Computed values

RbKTeBr4I2 in Cm
functional: MN15
remark: doubtful: it includes the strain energy of another functional's geometry
enthalpy of mixing ΔH<sub>mix</sub> from the C2/m end members K<sub>2</sub>TeBr<sub>4</sub>I<sub>2</sub> and Rb<sub>2</sub>TeBr<sub>4</sub>I<sub>2</sub>: 1.434 meV atom⁻¹